Computed values

With DFT-r2SCAN, we obtain for hexagonal PtTe (#194) a rigidity modulus of 10 GPa and a Young's modulus E of 30 GPa.